Formula	Space group	System	Functional	Calculated bandgap energy [eV]
monoclinic palladium sulfide (Pd<sub>5</sub>S<sub>2</sub>)	C2/c	(001) face, 13.4 Å thick film	N12	0.00
rhombohedral Sn<sub>2</sub>Te<sub>2</sub>Se	R-3m	-	v2-sregTM	0.00
hexagonal Mn<sub>5</sub>Rh intermetallic	P-62m	-	HISS	0.00
rhombohedral In<sub>3</sub>Ga<sub>2</sub>P<sub>2</sub>Sb<sub>3</sub>	R3m	(11-20) face, 4.3 Å thick film	LDA	1.38
tetragonal ordered IrIn<sub>0.2</sub>Ga<sub>0.8</sub>	P4/mmm	(101) face, 11.8 Å thick film	HSE06	0.00
cubic HfZrRuRh intermetallic	F-43m	-	HSE06	0.00
In5Sn6	C2/m	-	LDA	0.00
HfZrGa2	I-4m2	(100) surface, 9.6 Å film	r²SCAN	0.00